Simulation summary

- Sc2GeSe4 (Fd-3m): r2SCAN+rVV10 with HSE06 band edges p type limit above valence band -0.34 eV, n type limit below conduction band 1.10 eV
- Cu2GaAlTe4 (I-4): r2SCAN+rVV10 with HSE06 band edges p type limit above valence band -0.35 eV, n type limit below conduction band 0.87 eV
- LaCuOSe (P4/nmm): r2SCAN with HSE06 band edges (remark: only lower bounds) p type limit above valence band -0.90 eV, n type limit below conduction band 1.99 eV
- stannite Cu2BeSnS4: r2SCAN with HSE06 band edges p type limit above valence band -0.01 eV, n type limit below conduction band 0.40 eV
- RbOH·H2O (Cmc21): r2SCAN with HSE06 band edges (remark: only lower bounds) p type limit above valence band 1.90 eV, n type limit below conduction band 2.06 eV
- skutterudite IrP3: r2SCAN with HSE06 band edges p type limit above valence band -2.14 eV, n type limit below conduction band -0.61 eV
- Mg2P2Se6 (R-3): r2SCAN+rVV10 with HSE06 band edges p type limit above valence band 0.17 eV, n type limit below conduction band 0.89 eV
- CuAlBr4 (P-42c): r2SCAN+rVV10 with HSE06 band edges p type limit above valence band -0.08 eV, n type limit below conduction band 2.49 eV
- ScAl7N8 (Cm): r2SCAN with HSE06 band edges (remark: only lower bounds) p type limit above valence band 0.69 eV, n type limit below conduction band -0.08 eV
- CdSnF6 (R-3): r2SCAN with HSE06 band edges (remark: only lower bounds) p type limit above valence band 0.72 eV, n type limit below conduction band -0.23 eV
- CaGeO3 (P-1): r2SCAN with HSE06 band edges p type limit above valence band 1.62 eV, n type limit below conduction band 0.61 eV
- La2ZnTiO6 (P21/c): r2SCAN with HSE06 band edges p type limit above valence band 1.62 eV, n type limit below conduction band 1.17 eV